Computed values

DD-PBE0 on HSE06 geometries gives a gallium-on-hafnium substitution next to hydrogen in an interstitial position (Ga_{Hf}–H_{i}) in HfZrO4 (HZO) (space group No. 7) (polar orthorhombic phase, Hf and Zr in alternate (001) planes, charge +1, spin 1/2, about C1 symmetry, nucleus: Zr with 7 O at 2.04 to 2.28 Å, 2.14 Å from the atom with the most spin) (remark: a lower, rearranged state exists; the isotropic part is numerically unsure by about 3 MHz; the isotropic part lacks core polarization) a ⁹¹Zr isotropic hyperfine coupling constant of 7.13 MHz.
DFT-r2SCAN gives interstitial H near the Si(001)/SiO2 interface (0.5 Å deep on the Si side of interface 1, 2 Si bonds for q = +1, 1 Si bonds for q = -1, EF = E_VBM(Si), μ from H2 molecules) (remark: one site in one model; not checked against measurements) an E^f (q = 0) of 1.27 eV.
DFT-r2SCAN predicts that an O atom (bonded to 4 In; 2.70 Å from the defect) at an O vacancy holding one H (charge -1; as H on metal; the missing O was bonded to 3 In and 1 Zn; nearest metals In at 1.8 Å, In at 2.3 Å, Zn at 2.7 Å, In at 3.7 Å and In at 3.8 Å) in amorphous In-Zn oxide (In:Zn = 2:1) (remark: such values missed their lab check; a learned potential made the glass; it may ionize in a larger cell; metals trap two of the electrons, and in HSE06 such forms are almost never as stable as charge +1) has a ¹⁷O C_Q of 2.04 MHz and an electric field gradient asymmetry parameter of 0.45.
optB86b-vdW on r2SCAN geometries gives palladium in an interstitial position (Pd_{i}) in tetragonal Ta4N3 (space group No. 139) (rock-salt (B1) derivative with ordered vacancies) (remark: not checked against measurements) a dissolution energy of Pd, referenced to bulk Pd of 4.45 eV.
PBEsol ΔSCF on r2SCAN+rVV10 geometries predicts that a surface Ge atom (bonded to H and 2 Ge, and to Al of the adsorbate; 0.3 Å above the adsorbate-free surface's top heavy atom) beside reacted Al(NMe2)3 (inserted into a surface Ge-Si bond) on Si0.5Ge0.5(100)(2×1) surface with one hydrogen atom bonded to each end of every dimer (adsorbed at an areal density of 0.82/nm²) (remark: its lab check passed, but had no case like this; one random arrangement of the alloy; a 3p hole stands in for the 3d one; other products may be lower) has a Ge 3d5/2 binding energy (referenced to the vacuum level of the adsorbate-free surface, calibrated to one measured line) of 33.48 eV and a Ge 3d5/2 binding energy shift relative to the substrate peak of -0.21 eV.
r2SCAN on PBEsol geometries predicts that ruthenium atoms randomly occupying hafnium lattice sites in cubic HfN (hafnium nitride) (space group No. 225) (24% of Hf sites, equivalent to 12.0 per 100 total lattice sites) (remark: not fully relaxed) has an electronic density of states at the Fermi energy, N(EF) of 0.21 states/(eV atom).
DD-PBE0 on HSE06 geometries gives a fluorine-on-oxygen substitution next to a fluorine-on-oxygen substitution (F_{O}–F_{O}) in zircon (ZrSiO4) (charge +1, spin 1/2, about C2 symmetry, nucleus: O with 1 Si at 1.63 Å and 2 Zr at 2.14 to 2.25 Å, 4.28 Å from the atom with the most spin, mean of 2 alike) (remark: this charge is never the stable one) a ¹⁷O A_iso of -1.02 MHz, an electron–nuclear dipolar coupling constant T for ¹⁷O (A∥ = A_iso + 2T) of -0.15 MHz, a ¹⁷O nuclear quadrupole coupling e²Qq/h of -2.74 MHz and a site spin magnetisation (Voronoi-cell integration) of 0.001 electrons.
DFT-r2SCAN gives nitrogen trapped by the silicon vacancy in hexagonal Ti5Si3 (pentatitanium trisilicide) (space group No. 193) (N in 4-fold Ti coordination) a d_min(N-Ti) of 2.03 Å and a N–vacancy distance (vacancy on the nearest ideal Si site) of 0.61 Å.
HSE06 on r2SCAN geometries predicts that an O atom (bonded to 2 In and 1 Ga; 3.64 Å from the defect) at interstitial H (charge +1; as a hydroxyl; nearest metals In at 2.5 Å, Ga at 2.6 Å, In at 2.6 Å, Ga at 2.8 Å and In at 2.8 Å) in amorphous oxide of In and Ga in the atomic ratio 2:1 (remark: such values missed their lab check; a learned potential made the glass) has a ¹⁷O C_Q of 5.40 MHz.
PBEsol on r2SCAN+rVV10 geometries predicts that (001)-oriented polar orthorhombic HfO2 (space group Pca2_1) between short-circuited titanium-terminated TiN(111) electrodes (8 cation planes thick, rock-salt TiN strained to fit the film, abrupt single-domain model, polarization counted from cubic fluorite, with 1/2 F added for each outermost cation at its top interface, polarized toward the top interface) (remark: the same calculation in HSE06 missed its lab check) has an electron SBH at the interface on the tail side of the polarization vector of 0.89 eV, a Schottky barrier for electrons ΦBn (P toward the contact) of 0.66 eV, a hole injection barrier at the electrode from which the polarization points away of 3.49 eV and a hole Schottky barrier height with polarization pointing toward the interface of 3.71 eV.
rev-vdW-DF2//r2SCAN+rVV10 gives the reaction H2Se(g) → SeH* + H* (dissociative adsorption; SeH goes to the Al atom and H to the As atom) at two bonded surface atoms (bare Al and bare As) on clean AlAs(110) slab (A_cell = 1.36 nm²) (remark: r2SCAN+rVV10 missed its lab check on barriers) an activation energy from the adsorbed state of 0.71 eV, a TS energy relative to isolated reactants of -0.30 eV and a reverse activation barrier Ea,r of 0.96 eV.
PBEsol on r2SCAN geometries predicts that Sn_W substitutional defect in amorphous W39Si23N38 (average over sites) (remark: not checked against measurements; a learned potential made the glass) has an E_sub with μ_Sn and μ_W set to the bulk elements of 1.38 eV.
rev-vdW-DF2 gives an ordered monolayer of the phosphonic acid C18H39O3P (R-PO(OH)2 → RPO3H* + ½ H2, R = octadecyl) on clean Ti(0001) single-crystal surface (molecular coverage 3.85 nm⁻², 2 per periodic cell) (remark: not checked against measurements; r2SCAN+rVV10's magnetism here may be an artefact) a work function Φ of the uncoated substrate of 4.58 eV.
rev-vdW-DF2 gives CH3CH(CH3)OH* decomposition to CH3CH(CH3)O* and H* on the (111) face of iridium carrying 3.1 acetylacetonate groups per square nanometer (1.61 nm² cell, acac: acetylacetonate) (remark: this method missed its lab check on clean surfaces' barriers; the layer has a lower arrangement that the search missed; the search may have missed a lower arrangement of the layer; it binds differently on the clean surface; the clean surface's cell may differ in width) a difference in gas-referenced transition-state energy between the covered and clean surfaces (covered − clean) of 0.57 eV.
r2SCAN-D4//ωB97X-D3(BJ) predicts that the encounter complex of Ti(CH3)Cl3 and SiCl2 preceding the gas-phase insertion that yields Ti(SiCl3)(CH3)Cl2 (spin multiplicity 1) (remark: not checked against measurements) has an enthalpy change from the free reactants at 298 K of -24.4 kJ/mol.
r2SCAN on HSE06 geometries predicts that a Tc substitutional on Ga in gallium nitride (GaN) (charge +1, spin 1/2, about Cs symmetry, nucleus: Ga with 4 N at 1.94 to 1.98 Å, 3.26 Å from the atom with the most spin) has a ⁶⁹Ga quadrupolar coupling constant CQ of 11.1 MHz and a site spin magnetisation (Voronoi-cell integration) of 0.008 electrons.
HSE06 on r2SCAN geometries gives a Ga atom (bonded to 4 O; 2.21 Å from the defect) at interstitial H (charge +1; as a hydroxyl; nearest metals Ga at 2.2 Å, Ga at 2.4 Å, Ga at 2.7 Å, Ga at 2.7 Å and Ga at 2.8 Å) in amorphous oxide of In and Ga in the atomic ratio 1:2 (remark: such values missed their lab check; a learned potential made the glass; includes a lasting rearrangement of the glass) a ⁷¹Ga QCC (C_Q) of -16.3 MHz.
r2SCAN+rVV10 predicts that cubic rocksalt (B1) Zn0.67Mg0.33O doped with yttrium on 12.5% of the cation sites, charge-balanced by vacancies on 6.25% of the cation sites (unstressed, disorder represented by a single Zn23Mg16Y6O48 quasirandom cell) (remark: the same calculation in HSE06 missed its lab check) has a calculated band gap (counting any defect levels) of 2.62 eV.
DFT-r2SCAN predicts that an O vacancy with 2 N in place of 2 O beside it near the interface of amorphous HfO2 on amorphous In2O3 (1.3 Å into the amorphous In2O3 from interface 1) (remark: one site in one model; shallow levels aren't counted; the defect moves or rebonds away from this site; a more oxidized form may be more stable) has a stable charge state q at EF = EV (amorphous In2O3) of 6 e and a q at EF = E_CBM of amorphous In2O3 of 5 e.
harmonic transition-state theory on r2SCAN+rVV10//rev-vdW-DF2 gives the dissociation of adsorbed CH2CC into adsorbed CH2 and C2 on the Al-terminated Ni2Al3(10-11) surface (remark: the same calculation in rev-vdW-DF2 missed its lab check on barriers) a log10 of the forward rate constant in s⁻¹ at 200 °C of 0.0, a log10 of the forward rate constant in s⁻¹ at 300 °C of 2.3, a log10 of the forward rate constant in s⁻¹ at 400 °C of 3.9 and a lg(k_rev/s⁻¹) at 300 °C, site-normalised, unit coverages of 4.3.
DFT-HSE06 predicts that a tin-on-indium substitution (Sn_{In}) in tetragonal AlInP2 (space group No. 115) (remark: a lower state may be missing; a further charge may be stable; this method missed its lab check) has a q_max (stable charge states) of 1 e.
LC-ωPBE-D3(BJ)/SMD//B3LYP-D4 predicts that the aqueous cleavage of the Si-O bond of Si(OH)3-OSi(OH)3 (a cluster model of SiO2) by HF (no further explicit waters, etchant at 1 mol/L, associative path) (remark: this method missed its lab check) has a free energy of the pre-reaction complex with respect to the isolated reactants at 25 °C of 4.5 kJ/mol, a Gibbs free energy of the first transition state (Si-F bond formation and H transfer) relative to the separated reactants at 25 °C of 94.4 kJ/mol, a ΔGIM relative to the sum of the isolated reactants (adduct intermediate, T = 25 °C) of 7.7 kJ/mol, a Gibbs energy of the Si–O cleavage/H-transfer transition state TS2 at 25 °C relative to the reactants at infinite separation of 99.5 kJ/mol and a ΔGPC relative to isolated reactants (T = 25 °C) of -2.4 kJ/mol.
HSE06 on r2SCAN+rVV10 geometries gives the Al_Hf–V_O complex at the head-to-tail 90° (011) domain wall in orthorhombic Pca21 HfO2 (a twin that exchanges b and c, by the operation (a,c,b), charge +1, defect at (0.5, 0, 0.5) and (0.25, -0.25, 0.75) of the non-polar parent's cell, 3-fold O site, one defect per 74 Å² of wall, wall moving with oxygen staying in its cation tetrahedron) (remark: not checked against measurements; the periodic cell distorts the wall's potential step; the wall slides freely from some places; only estimated from the clean wall's barrier; uncorrected for its images' field, which can attract the wall) an Ea for domain-wall motion past the defect (overall, easy direction) of 0.479 eV and a highest overall energy barrier for domain-wall motion past the defect in the harder direction of 1.406 eV.
rev-vdW-DF2 gives AlCl3* on Al/Ni-terminated NiAl(110) with Ni* preadsorbed at 22.4 nm⁻² (slab cell with a surface area of 0.94 nm²) (remark: this method missed its lab check on clean surfaces; the surface itself rearranges; the program warned about an electronic state; the layer rearranges into a higher form than its reference, and a lower one may exist) a surface binding energy of the adsorbate, Eb (negative if bound) of -2.68 eV and a coverage-induced change in adsorption energy from the clean surface (positive if weaker) of -0.99 eV.